Calculated properties

We ran r2SCAN+rVV10 shifted to the HSE06 gap on Rh2Te2IBr (Cm) and found that its calculated onset above band gap is 0.23 eV, its onset of direct absorption at 10 per μm is 1.83 eV, its direct absorption at 589 nm is 26 per μm and its efficiency of an ideal solar cell 0.5 μm thick by direct absorption is 27.3 %.

We ran r2SCAN+U shifted to the HSE06 gap on Mg2TaWO6 (R3) and found that its calculated onset above band gap is 0.03 eV, its onset of direct absorption at 10 per μm is 2.47 eV, its direct absorption at 589 nm is 0.00 per μm and its efficiency of an ideal solar cell 0.5 μm thick by direct absorption is 12.8 %.

We ran r2SCAN+U shifted to the HSE06 gap on V4O7F5 (P1) and found that its calculated onset above band gap is 0.02 eV, its onset of direct absorption at 10 per μm is 3.24 eV, its direct absorption at 589 nm is 0.00 per μm and its efficiency of an ideal solar cell 0.5 μm thick by direct absorption is 9.0 %.

We ran r2SCAN shifted to the HSE06 gap on CrO12Pu3Rb2 (#12) and found that its calculated onset above band gap is 0.12 eV, its onset of direct absorption at 10 per μm is 2.31 eV, its direct absorption at 589 nm is 2.9 per μm and its efficiency of an ideal solar cell 0.5 μm thick by direct absorption is 20.9 %.

We ran r2SCAN+rVV10 shifted to the HSE06 gap on PS2 (#4) and found that its calculated onset above band gap is 0.09 eV, its onset of direct absorption at 10 per μm is 3.05 eV, its direct absorption at 589 nm is 0.00 per μm and its efficiency of an ideal solar cell 0.5 μm thick by direct absorption is 12.7 %.

When Cl3I3Ti2 (#38) is calculated with r2SCAN+U+rVV10 shifted to the HSE06 gap, the calculated onset above band gap is 0.00 eV, the onset of direct absorption at 10 per μm is 2.86 eV, the direct absorption at 589 nm is 0.00 per μm and the efficiency of an ideal solar cell 0.5 μm thick by direct absorption is 16.2 %.

When Na2Pb3Te4 (C2/m) is calculated with r2SCAN+rVV10 shifted to the HSE06 gap, the calculated onset above band gap is 0.26 eV, the onset of direct absorption at 10 per μm is 2.38 eV, the direct absorption at 589 nm is 3.2 per μm and the efficiency of an ideal solar cell 0.5 μm thick by direct absorption is 20.2 %.

When NiO6RuSr (#5) is calculated with r2SCAN+U shifted to the HSE06 gap, the calculated onset above band gap is 0.04 eV, the onset of direct absorption at 10 per μm is 1.50 eV, the direct absorption at 589 nm is 4.3 per μm and the efficiency of an ideal solar cell 0.5 μm thick by direct absorption is 29.6 %.

We ran r2SCAN shifted to the HSE06 gap on AlMgNpO6 (#163) and found that its calculated onset above band gap is 0.18 eV, its onset of direct absorption at 10 per μm is 3.80 eV, its direct absorption at 589 nm is 0.00 per μm and its efficiency of an ideal solar cell 0.5 μm thick by direct absorption is 6.9 %.

When MoSe2Te4W2 (#156) is calculated with r2SCAN shifted to the HSE06 gap with spin–orbit coupling, the calculated onset above band gap is 0.73 eV, the onset of direct absorption at 10 per μm is 1.70 eV, the direct absorption at 589 nm is 27 per μm and the efficiency of an ideal solar cell 0.5 μm thick by direct absorption is 8.0 %.

When BaSrHgSb2 (Cmc21) is calculated with r2SCAN+rVV10 shifted to the HSE06 gap, the calculated onset above band gap is 0.16 eV, the onset of direct absorption at 10 per μm is 1.86 eV, the direct absorption at 589 nm is 21 per μm and the efficiency of an ideal solar cell 0.5 μm thick by direct absorption is 17.2 %.

We ran r2SCAN shifted to the HSE06 gap on Ga2AlCrSe6 (C2/c) and found that its calculated onset above band gap is 0.27 eV, its onset of direct absorption at 10 per μm is 2.24 eV, its direct absorption at 589 nm is 9.3 per μm and its efficiency of an ideal solar cell 0.5 μm thick by direct absorption is 23.9 %.